* orthorhombic LiPuZrSe4 [Imma]: r2SCAN+rVV10 average Bader volume of Li 4.2 Å^3, average Bader volume of Pu 21.2 Å^3, average Bader volume of Zr 13.6 Å^3, average Bader volume of Se 37.0 Å^3
* tetragonal FeBON [P4/nmm]: r²SCAN average Bader volume of Fe 9.5 Å^3, average Bader volume of B 1.8 Å^3, average Bader volume of O 10.9 Å^3, average Bader volume of N 11.0 Å^3
* orthorhombic Y5Pt2Au2 [Cmce]: r²SCAN hyperbolic bandwidth 0.00 eV, mean interband ε″ (800–2500 nm) 42
* tetragonal RuRh2Pt [P4/mmm]: r²SCAN computed bandgap energy 0.00 eV
* monoclinic Y3Au2Ga4 [C2/m]: r²SCAN interband contribution to ε_2 at 3 eV 12, interband contribution to ε_2 at 5 eV 9.7
* tetragonal UFeGeN [P4/nmm]: r²SCAN C_abs/V of a small sphere in water (400–700 nm) 14 μm²/μm³, C_abs/V of a small sphere in water (700–1350 nm) 6.3 μm²/μm³
* orthorhombic CaNi4O6 [Cmcm]: r2SCAN+U computed bandgap energy 0.00 eV
* Ca2NiGa3 [P63/mmc]: r²SCAN elastic stiffness constant C11 117 GPa, elastic stiffness constant C12 33.4 GPa, elastic stiffness constant C13 38.9 GPa, elastic stiffness constant C33 158 GPa, elastic stiffness constant C44 47.4 GPa
* monoclinic Li4PbMnO6 [C2]: r2SCAN+U average Bader volume of Li 3.1 Å^3, average Bader volume of Pb 13.3 Å^3, average Bader volume of Mn 6.6 Å^3, average Bader volume of O 14.0 Å^3
* rhombohedral Co2Ni3Pt [R-3m]: HSE computed bandgap energy 0.00 eV
* monoclinic Rh4GeSb3 [Pm]: r²SCAN R(450 nm) 46 %, R(550 nm) 52 %, R(633 nm) 52 %, R(650 nm) 52 %
* monoclinic BiRhO3 [C2/m]: r²SCAN number of 6s electrons per bismuth atom in filled states 1.7, VBM-referenced center of mass of the occupied Bi 6s partial DOS -9.73 eV, number of 6p electrons per bismuth atom in filled states 1.4, VBM-referenced center of mass of the occupied Bi 6p partial DOS -4.87 eV, number of 4d electrons per rhodium atom in filled states 7.3, VBM-referenced center of mass of the occupied Rh 4d partial DOS -2.72 eV